First-principles data

crystal; symmetry; system; functional; remark; r_min(Ge–Zn), charge state q = -1 [Å]; off-centre displacement of the Ge atom at charge -1 [Å]; r_min(Ge–Zn), charge state q = -2 [Å]; off-centre displacement of the Ge atom at charge -2 [Å]
ordered ZnSe0.25S0.75; P-43m; Ge_Se center, an ordered alloy; DFT-HSE06; this charge state isn't settled; 2.37; 0.01; 2.31; 0.01